Simulation summary

With r²SCAN, we obtain for RaAg (Cmcm) a calculated band gap of 0.00 eV.